First-principles data

At the r2SCAN meta-GGA level, a neutral Ni-on-In antisite in NiAu2In (P4/mmm) (32-atom cell) shows a mean outward shift of the defect site's first shell of neighbours of -0.072 Å and a largest shift of a host atom of 0.125 Å.
At the r2SCAN meta-GGA level, LaNbPO(100) surface (P4/nmm, No. 129) (slab thickness = 6.0 Å) shows a density of states within about 0.2 eV of the Fermi level of 0.667 states/eV per atom.